Simulation summary

[HSE06 hybrid DFT] Sr3PbS4 (P4/mmm): theoretical band gap = 1.96 eV
[MACE-MPA-0 (machine-learned potential)] RhScSe (F-43m): incompressibility = 120 GPa